We ran transition-state theory on rev-vdW-DF2//r2SCAN+rVV10 on tetrakis(dimethylamido)hafnium adsorbed on a full inhibitor layer of trimethylamine (bound by NMe3 → C3H8N* + ½ H2; 3.2 per nm²) on bare Ru(0001) (1.57 nm² cell, gas at 10 Pa) (remark: not checked against measurements; with estimated vibrations) and found that its log10 of the equilibrium fractional coverage by the intact molecule, ignoring reactions (250 °C) is -9.6.
When w-AlN:(Zn,O) with Zn substituting 2.08% of cations and O substituting 2.08% of anions (cell relaxed to zero stress, single Al47ZnN47O SQS, all units switched together via the layered hexagonal phase) is calculated with LDA (remark: not checked against measurements), the switching barrier is 194.2 meV per formula unit and the energy of the reversed state relative to the start, with the dopants left in place is 0.0 meV per formula unit.